Simulation summary

hexagonal La2O3 in P-3m1, (01-11) surface by r2SCAN meta-GGA (remark: about 0.5 eV more on a face of like energy) → χ (semilocal DFT) 1.04 eV, ionization potential (semilocal DFT) 5.25 eV [experimental value: La2O3 (P-3m1): electron affinity = 1.9 eV]